First-principles data

thallium molybdate (P-1) by r2SCAN+rVV10 => total magnetic moment per atom 0.00 μB per atom
cesium hydroxide (P3m1) by r2SCAN => total magnetic moment per atom 0.00 μB per atom
GeLa2Ru (Amm2) by PBE => total magnetic moment per atom 0.00 μB per atom
ReTi3W (R3m) by r2SCAN => total magnetic moment per atom 0.07 μB per atom
PbS3Sn (Pnma) by r2SCAN+rVV10 => total magnetic moment per atom 0.00 μB per atom
Bi2SnTe2 (P-3m1) by r2SCAN+rVV10 => total magnetic moment per atom 0.00 μB per atom
RhTa2Se5 (Cmcm) by PBE => total magnetic moment per atom 0.00 μB per atom
C2K2N7Na3 (C2/m) by r2SCAN => total magnetic moment per atom 0.00 μB per atom